1. Cs2AgCuCl4 (Fddd): HSE06 theoretical least direct gap 3.70 eV, theoretical band gap with spin-orbit coupling 3.62 eV
2. triclinic RbS₃ (P1̄, triclinic): HSE06 theoretical least direct gap 1.50 eV, theoretical band gap with spin-orbit coupling 1.48 eV
3. monoclinic Na₃MnCr₂Se₆ (C2/m, monoclinic): HSE06 theoretical least direct gap 0.31 eV
4. monoclinic PbHBrF₂ (P2₁/m, monoclinic): r2SCAN theoretical least direct gap 3.85 eV, theoretical band gap with spin-orbit coupling 3.22 eV
5. trigonal RbGaZrBr₆ (P3̄1c, trigonal): r²SCAN+rVV10 theoretical least direct gap 2.37 eV
6. monoclinic C₇H₁₂N₄O₅ (P2₁, monoclinic): HSE06 theoretical least direct gap 5.35 eV, theoretical band gap with spin-orbit coupling 5.32 eV
7. trigonal Cs₃Na₂PuCl₉ (P3̄m1, trigonal): HSE06 theoretical least direct gap 1.50 eV
8. monoclinic RbK₄H₅ (C2/m, monoclinic): HSE06 theoretical least direct gap 4.32 eV, theoretical band gap with spin-orbit coupling 4.32 eV
9. Ag2MgF8 (P21/c): HSE06 theoretical least direct gap 3.21 eV, theoretical band gap with spin-orbit coupling 3.17 eV
10. trigonal Ra₂SrSe₃ (P3̄m1, trigonal): HSE06 theoretical least direct gap 3.22 eV, theoretical band gap with spin-orbit coupling 2.80 eV, theoretical least direct gap with spin-orbit coupling 2.99 eV
11. HfZr2S6 (C2/m): HSE06 theoretical least direct gap 1.76 eV, theoretical band gap with spin-orbit coupling 1.70 eV, theoretical least direct gap with spin-orbit coupling 1.76 eV
12. Ra2PbSe3 (Immm): HSE06 theoretical least direct gap 2.51 eV, theoretical band gap with spin-orbit coupling 2.14 eV, theoretical least direct gap with spin-orbit coupling 2.16 eV